Computed values

Crystal; Symmetry; System; Method; Remark; Result
NiTi3(001) surface; No. 63; film thickness 6.1 Å; HSE12s; -; density of states within about 0.2 eV of the Fermi level 1.076 states/eV per atom
TaCsSBr4; No. 5; -; PBEsol; -; mean electron effective mass 1.23 electron masses
IrZrHf2N; No. 63; Pb_Ir center, 1 in every 6 substituted; OFR2; doubtful: it includes the strain energy of another functional's geometry; substitution energy 2.6 eV
VCo(110) surface; No. 221; film thickness 12.1 Å; r2SCAN; doubtful; work function 4.4 eV
Ti5NbRu6; Immm; -; PET-MAD-S 1.6 (machine-learned potential); without LO-TO splitting; highest zone-center phonon frequency 302 cm⁻¹
YRh2Zn2; P4/mbm; (100) surface, 14.4 Å film; HSE06; -; work function 4.3 eV
barium hafnium sulfide (BaHfS3); No. 63; -; HSE06; -; computed smallest direct gap 1.211 eV
ZnCoTi2(110) surface; No. 123; film thickness 6.3 Å; PBEsol; -; "density of states within about 0.2 eV of the Fermi level 1.030 states/eV per atom; spin polarisation near the Fermi level 13.56 %; largest spin moment on one atom 0.813 μB"
Cu2Pt; -; film, in (001) orientation,, approximately 11 Å thick, with Ni on the outermost Cu sites; PBEsol; -; net magnetic moment 0.1 μB per atom
BaH4P2O8; Pccn; -; PBEsol; -; "computed widest gap near the Fermi level 5.652 eV; computed gap between filled and empty levels 5.652 eV"
Cu2AsO4; No. 141; Sn_As center, 1 in every 4 substituted; PET-OMat-S (machine-learned potential); -; substitution energy -0.5 eV
OsPuB4; No. 65; Cu_Os center, 1 in every 4 substituted; LDA; "not the ground state; doubtful: it includes the strain energy of another functional's geometry"; substitution energy 0.9 eV